| Crystal | Space group | Functional | Result |
|---|---|---|---|
| AlFe2Ge2Os | No. 107 | DFT-r2SCAN | E_f -0.09 eV/atom |
| O9Ti3Y2 | No. 62 | DFT-HSE06 | calculated Eg (direct) 3.91 eV; calculated band gap in the presence of spin-orbit coupling 3.88 eV |